Calculations on ScTc2 (I4/mmm) with linear response in r²SCAN yield an electron-phonon coupling parameter λ_el-ph of 0.21.